[r2SCAN] CrMoNi8 [P4/m]: ΔHf = 0.0 eV atom⁻¹
[PBEsol] Cs2PbCl3I [I4mm]: ΔHf = -1.6 eV atom⁻¹
[vdW-DF2] ZrPt2S2Se4 [P3m1] (remark: doubtful: it includes the strain energy of another functional's geometry): ΔHf = -0.6 eV atom⁻¹
[r2SCAN] CsLuS2O8 [P-3m1]: ΔHf = -2.3 eV atom⁻¹
[PBEsol] Mo2BSn [P63/mmc]: ΔHf = -0.2 eV atom⁻¹
[HSE06] AgCuCdSnSeS3 [P1]: ΔHf = -0.5 eV atom⁻¹
[HSE06] Cd4SnS5 [I4/mmm]: ΔHf = -0.6 eV atom⁻¹
[AM05] Na2CdGeTe2Se2 [C2] (remark: doubtful: it includes the strain energy of another functional's geometry): ΔHf = -0.5 eV atom⁻¹